| Crystal | System | Theory | Remark | Stable defect charge at E_F − E_V = 0, with E_V that of Si [e] | Defect charge state with the Fermi level at the Si conduction band edge [e] |
|---|---|---|---|---|---|
| an O vacancy with added H near the interface of HfO2/SiO2 on Si(001) (model 2) | 0.8 Å into the amorphous SiO2 from interface 1, the upper (001) face of Si against SiO2 | HISS | one site in one model; shallow levels aren't counted; the passivant doesn't stay bonded at the defect; its depth differs with its charge | 1 | -1 |
| Hf-for-Si substitution near the HfO2/Si(001) interface | 1.3 Å into the Si from interface 2, the lower (001) face of Si against HfO2, at a site bonded to 4 Si | r2SCAN | one site in one model; shallow levels aren't counted; includes a wider rearrangement of the stack; its depth differs with its charge | 2 | 0.00 |